Simulation summary

A Ti atom (bonded to 4 Cl, and to 4 Al of the surface) of intact adsorbed TiCl4 on pristine aluminum (111) substrate (surface coverage 0.91 nm⁻²) was studied in PBEsol ΔSCF on r2SCAN+rVV10 geometries (remark: not checked against measurements; less sure for a transition metal in a compound), where its core-level Ti 2p3/2 binding-energy shift (relative to Ti bonded to 4 Cl in gaseous TiCl4, after adding the adsorbate-free surface's work function) equals -5.71 eV.

Cl on S's site beside Cl on S's site in the same plane in free-standing monolayer 2H-WS2 was studied in r2SCAN+rVV10 (remark: such values missed their lab check), where its transition level above valence band (+2/+1) equals 0.20 eV, its transition level below conduction band (+2/+1) equals 1.78 eV, its transition level relative to the vacuum level (+2/+1) equals -5.76 eV, its transition level above valence band (+1/0) equals 1.14 eV, its transition level below conduction band (+1/0) equals 0.83 eV and its transition level relative to the vacuum level (+1/0) equals -4.81 eV.

Within PBEsol, LaPd (space group Cmcm) (r2SCAN structure, axes a < c < b) is found to have a product ρλ of resistivity and mean free path (constant mean free path, along a) of 13.3 ×10⁻¹⁶ Ω m², a product ρλ of resistivity and mean free path (constant mean free path, along b) of 16.9 ×10⁻¹⁶ Ω m², a product ρλ of resistivity and mean free path (constant mean free path, along c) of 9.40 ×10⁻¹⁶ Ω m² and a product ρλ of resistivity and mean free path (constant mean free path, from the conductivity's mean over directions) of 12.5 ×10⁻¹⁶ Ω m².

the gas-phase dissociative ionization e⁻ + Hf(OiPr)2 → Hf(OiPr) + OiPr⁺ (rearranged) + 2 e⁻ was studied in PBE0-D3(BJ)//ωB97X-D3(BJ) (remark: not checked against measurements), where its thermochemical threshold energy at 0 K equals 10.72 eV.

Within PBEsol, polar Pca2₁ Hf$_{0.5}$Zr$_{0.5}$O$_2$ containing Al on 18.8% of cation sites together with compensating O-site vacancies on 4.69% of O sites (fully relaxed Hf$_{13}$Zr$_{13}$Al$_6$O$_{61}$ supercell, one special quasi-random structure) (remark: not checked against measurements) is found to have a Hill bulk modulus of 172 GPa and a Hill shear modulus of 82 GPa.

Within PBE0-D3(BJ) on r2SCAN+rVV10 geometries, the reaction Si-CH3 + H2S → Si-SH + CH4 of one molecule with one Si-CH3 bond in non-crystalline SiCN hydrogenated to 39 at.% H (cell formula Si$_{36}$N$_{22}$C$_{28}$H$_{54}$) (at a representative 1.85 Å Si–C bond, attacked Si coordinated by 1 H, 2 N and 1 C, leaving C by 3 H and 1 Si at 110°, 111° and 111° to the bond) (remark: barely checked against measurements; the glass is a bond-switching model; probably about 0.2 eV too low, to judge by coupled cluster on molecules) is found to have a transition-state energy (relative to the free gas and the empty glass) of 2.02 eV and an activation barrier (from the molecule's lowest state beside the bond) of 2.52 eV.

NiI$_2$ adsorbed on the Si-terminated NiSi$_2$(111) surface was studied in detailed balance with unit sticking on RPBE//rev-vdW-DF2 (remark: the same calculation in rev-vdW-DF2 missed its lab check on binding energies), where its log10 of the desorption rate constant in s⁻¹ (200 °C) equals -7.5, its log10 of the desorption rate constant in s⁻¹ (300 °C) equals -3.2 and its log10 of the desorption rate constant in s⁻¹ (400 °C) equals -0.2.

Within PBE0-D3(BJ)/SMD//B3LYP-D4 with no outer waters, the aqueous equilibrium [Ni(H2O)6]²⁺ + P2O7⁴⁻ ⇌ [Ni(P2O7)(H2O)4]²⁻ + 2 H2O (ligand, in any protonation state: pyrophosphate) (remark: the same calculation in ωB97M-V/SMD missed its lab check; the method's mean absolute error on like measurements is 8.8 log units) is found to have a log10 of the binding constant at 25 °C of 29.6.

Within harmonic transition-state theory on r2SCAN+rVV10//rev-vdW-DF2, the dissociation of adsorbed MoO$_2$Br$_2$ into adsorbed MoO$_2$Br and Br on C$_2$H$_5$-precovered Mo(110) (3.6 C$_2$H$_5$ per nm²) (slab cell with a surface area of 1.12 nm²) (remark: the same calculation in rev-vdW-DF2 missed its lab check on clean surfaces' barriers; the barrier may be too high, as the path starts above the reactants' lowest state; the saddle has no imaginary mode on a rigid slab; the layer rearranges into a higher form than its reference, and a lower one may exist; may be too fast, as any rise to the separated fragments isn't counted) is found to have a log10 of the reaction probability per collision from the gas (300 °C, if the layer doesn't block it) of 0.0.

Within r2SCAN-D4/SMD//B3LYP-D4 with no outer waters, the aqueous conversion of [Sc(C2H6O7P2)(H2O)5]⁺ (capped trigonal prismatic, singlet, ligand bound by 2 phosphoryl O, protonated at alcohol O and phosphoryl O ×2) to [Sc(C2H6O7P2)(H2O)6]⁺ (square antiprismatic, singlet, ligand bound by 2 phosphoryl O, protonated at alcohol O and phosphoryl O ×2) (balanced by liquid water; ligand, in any protonation state: 1-hydroxyethane-1,1-diphosphonate) (remark: not checked against measurements) is found to have a standard Gibbs energy change at 25 °C of 4.7 kJ/mol.

a 5-layer stack of BN in Ab Bc Ca Bc Ca stacking (anion positions in capital letters, lowest atomic plane first) was studied in HSE06 on r2SCAN+rVV10 geometries (remark: not checked against measurements), where its conduction band minimum relative to the vacuum above (at M) equals -0.881 eV, its share of the conduction band minimum on layer 1 from the bottom equals 8 %, its share of the conduction band minimum on layer 2 from the bottom equals 22 %, its share of the conduction band minimum on layer 3 from the bottom equals 48 %, its share of the conduction band minimum on layer 4 from the bottom equals 17 % and its share of the conduction band minimum on layer 5 from the bottom equals 5 %.

PbAgLi$_2$ (space group F$\bar{4}$3m, no. 216) was studied in PBEsol + Boltzmann transport with electron-phonon scattering (remark: the same calculation in r2SCAN missed its lab check), where its phonon-limited resistivity at 295 K equals 11.7 μΩ cm and its electron mean free path at 295 K, as ρλ over the phonon-limited resistivity equals 10.8 nm.